Calculated properties

## SrMgGaGe2 (space group I-4m2, No. 119)
PBEsol results
remark: without LO-TO splitting
top optical phonon: 256 cm⁻¹

## ordered Ga0.25Al0.75N (space group R3m, No. 160)
r²SCAN results
lattice constant a: 3.113 Å
lattice constant c: 30.51 Å
density: 4.023 g/cm³
mean distance to the nearest neighbour: 1.894 Å
shortest distance from Al to its first shell of neighbours: 1.880 Å
longest distance from Al to its first shell of neighbours: 1.902 Å